{"compound": "(100) Ag₂GaAl₆ surface", "space_group": "#12", "system": "4.2 Å thin film", "method": "WC", "remark": "doubtful", "average DOS within approximately ±0.2 eV of the Fermi level [states/eV per atom]": 0.577}
{"compound": "(100) YAu₂Al₂ surface", "space_group": "#139", "system": "4.1 Å thin film", "method": "HSE06", "average DOS within approximately ±0.2 eV of the Fermi level [states/eV per atom]": 0.986}
{"compound": "ScHfRuCo", "space_group": "P4mm", "method": "PBEsol", "average DOS within approximately ±0.2 eV of the Fermi level [states/eV per atom]": 0.398, "mean carrier speed at the Fermi energy [10⁵ m/s]": 3.765, "spin polarization near EF [%]": -3.11, "shear modulus (VRH average) [GPa]": 77.62, "VRH Young's modulus [GPa]": 201.0, "elastic stiffness c11 [GPa]": 301.9}
{"compound": "CaYZn₄", "space_group": "#71", "method": "PBEsol", "average DOS within approximately ±0.2 eV of the Fermi level [states/eV per atom]": 0.581, "shear modulus (VRH average) [GPa]": 35.83, "VRH Young's modulus [GPa]": 90.05, "Poisson's ratio from the Hill-averaged bulk and shear moduli": 0.257, "longitudinal sound velocity vl (polycrystalline) [km s⁻¹]": 4.491, "shear sound speed (polycrystalline) [km s⁻¹]": 2.570}
{"compound": "(110) Sc₂IrAl surface", "space_group": "#123", "system": "7.0 Å thin film", "method": "r2SCAN", "average DOS within approximately ±0.2 eV of the Fermi level [states/eV per atom]": 0.648}
{"compound": "(001) TaAsTe surface", "space_group": "#71", "system": "12.9 Å thin film", "method": "HSE06", "remark": "doubtful", "average DOS within approximately ±0.2 eV of the Fermi level [states/eV per atom]": 0.473}
{"compound": "BaAgCuSb₂", "system": "slab cut parallel to the (100) plane, thickness ≈ 7 Å, indices referred to the ordered cell, Co substituted for the outermost Cu", "method": "HSE06", "average DOS within approximately ±0.2 eV of the Fermi level [states/eV per atom]": 0.351, "spin polarization near EF [%]": 9.43, "maximum local spin moment [μ_B]": 1.790}
{"compound": "Au₂In", "system": "slab cut parallel to the (101) plane, ~9 Å thick", "method": "MS-PBEl", "remark": "doubtful", "average DOS within approximately ±0.2 eV of the Fermi level [states/eV per atom]": 0.359}
{"compound": "FeAlGe", "space_group": "#129", "method": "r2SCAN+rVV10", "average DOS within approximately ±0.2 eV of the Fermi level [states/eV per atom]": 0.539}
{"compound": "(100) Au₃InSb₂ surface", "space_group": "#139", "system": "7.9 Å thin film", "method": "r2SCAN+SOC", "remark": "doubtful", "average DOS within approximately ±0.2 eV of the Fermi level [states/eV per atom]": 0.521}
{"compound": "Au₈Cu", "space_group": "#139", "method": "r2SCAN+D3(BJ)", "average DOS within approximately ±0.2 eV of the Fermi level [states/eV per atom]": 0.257}
{"compound": "(001) Ag₈In₂Sn surface", "space_group": "#12", "system": "12.7 Å thin film", "method": "LDA", "average DOS within approximately ±0.2 eV of the Fermi level [states/eV per atom]": 0.347}
{"compound": "(10-10) La₃Pt₂NiIn₃ surface", "space_group": "#189", "system": "19.7 Å thin film", "method": "HISS", "average DOS within approximately ±0.2 eV of the Fermi level [states/eV per atom]": 0.627}
{"compound": "(10-10) ZrAuIn surface", "space_group": "#189", "system": "6.2 Å thin film", "method": "PBEsol", "average DOS within approximately ±0.2 eV of the Fermi level [states/eV per atom]": 1.040}
{"compound": "Co3Ag2Cu2", "space_group": "I4mm", "system": "(100) surface, 6.6 Å film", "method": "r2SCAN", "average DOS within approximately ±0.2 eV of the Fermi level [states/eV per atom]": 0.667, "spin polarization near EF [%]": -60.68, "maximum local spin moment [μ_B]": 2.087}
{"compound": "(001) Co₄AgSe₈ surface", "space_group": "#216", "system": "14.9 Å thin film", "method": "PBEsol", "average DOS within approximately ±0.2 eV of the Fermi level [states/eV per atom]": 0.576}
{"compound": "SrPd4Si4", "system": "(100) film, about 8 Å thick (on the ordered crystal's own axes), with Pt for the outermost Pd", "method": "r2SCAN", "average DOS within approximately ±0.2 eV of the Fermi level [states/eV per atom]": 0.308}
{"compound": "TiV₃", "space_group": "#63", "method": "HSEsol", "average DOS within approximately ±0.2 eV of the Fermi level [states/eV per atom]": 1.082}
{"compound": "HfPtSe₃Te", "space_group": "#8", "system": "two-dimensional (2D) nanosheet, number of layers: 2", "method": "rVV10", "average DOS within approximately ±0.2 eV of the Fermi level [states/eV per atom]": 0.191}
{"compound": "(10-10) Ti₃TaSn₂ surface", "space_group": "#164", "system": "12.1 Å thin film", "method": "r2SCAN+SOC", "average DOS within approximately ±0.2 eV of the Fermi level [states/eV per atom]": 0.874}
{"compound": "LaScCu4", "space_group": "P6/mmm", "method": "rev-vdW-DF2", "average DOS within approximately ±0.2 eV of the Fermi level [states/eV per atom]": 0.721}
{"compound": "TiRh₂Al₃", "system": "slab cut parallel to the (110) plane, thickness ≈ 8 Å, indices referred to the ordered cell, Cu substituted for the outermost Al", "method": "vdW-DF3-opt1", "average DOS within approximately ±0.2 eV of the Fermi level [states/eV per atom]": 0.898}
{"compound": "NbW₂Mo", "space_group": "#216", "method": "PBEsol", "average DOS within approximately ±0.2 eV of the Fermi level [states/eV per atom]": 0.440, "mean carrier speed at the Fermi energy [10⁵ m/s]": 7.581, "shear modulus (VRH average) [GPa]": 125.5, "VRH Young's modulus [GPa]": 327.3, "elastic stiffness c11 [GPa]": 487.2, "elastic stiffness c12 [GPa]": 173.7}
{"compound": "Hf₂TiSe₄Te₂", "space_group": "#12", "system": "two-dimensional (2D) nanosheet, 1 monolayer", "method": "rev-vdW-DF2", "average DOS within approximately ±0.2 eV of the Fermi level [states/eV per atom]": 0.273}
{"compound": "Ti₂TaCu₆", "space_group": "#191", "method": "SG4", "average DOS within approximately ±0.2 eV of the Fermi level [states/eV per atom]": 0.511}
{"compound": "(110) Ir₄Ni₅ surface", "space_group": "#139", "system": "22.0 Å thin film", "method": "r2SCAN", "average DOS within approximately ±0.2 eV of the Fermi level [states/eV per atom]": 1.485}
{"compound": "NbPdZn2", "space_group": "P4/mmm", "method": "r2SCAN", "average DOS within approximately ±0.2 eV of the Fermi level [states/eV per atom]": 0.420, "mean carrier speed at the Fermi energy [10⁵ m/s]": 5.686}
{"compound": "(001) VGa₂Al₈ surface", "space_group": "#2", "system": "6.9 Å thin film", "method": "PBEsol", "average DOS within approximately ±0.2 eV of the Fermi level [states/eV per atom]": 0.554}
{"compound": "(101) BaAl₂Si₂ surface", "space_group": "#139", "system": "8.0 Å thin film", "method": "r2SCAN", "average DOS within approximately ±0.2 eV of the Fermi level [states/eV per atom]": 0.286}
{"compound": "Rh3Pt", "space_group": "P4/mmm", "system": "(110) surface, 7.6 Å film", "method": "r2SCAN", "average DOS within approximately ±0.2 eV of the Fermi level [states/eV per atom]": 1.703}
{"compound": "(110) CoPtZn₂ surface", "space_group": "#225", "system": "6.2 Å thin film", "method": "PBEsol", "average DOS within approximately ±0.2 eV of the Fermi level [states/eV per atom]": 1.087, "maximum local spin moment [μ_B]": 1.252}
{"compound": "Ta2CN", "space_group": "Cmc21", "method": "WC", "average DOS within approximately ±0.2 eV of the Fermi level [states/eV per atom]": 0.518}